| crystal | case | method | remark | result |
|---|---|---|---|---|
| amorphous SiO₂ with 4.1×10¹⁴ OH/cm² | reaction O-H* + Si2Cl6 → O-Si(SiCl3)Cl2* + HCl, 1.45 nm² cell, gas at 10 Pa | transition-state theory on r2SCAN+rVV10 | not checked against measurements; one patch of a glass that a learned potential made; the slab has a lower form | Arrhenius activation energy for desorption of the gaseous product at 250 °C 0.31 eV; log10 of the prefactor of desorption of the gaseous product in s⁻¹ at 250 °C 15.2; lg(k_des/s⁻¹) for gaseous product desorption, T = 250 °C 12.2 |
| bare C54-TiSi2(001) | C atom (bonded to O and W, and to Ti of the surface) of intact adsorbed W(CO)6, coverage 0.64 per nm² | PBEsol ΔSCF on r2SCAN+rVV10 geometries | its lab check passed, but had no case like this; the thin slab distorts; the surface is metastable, as it has a lower form; at best metastable, as a reacted form is lower | C 1s core-electron binding energy (CEBE) from EF on a scale anchored to one measured line 285.64 eV |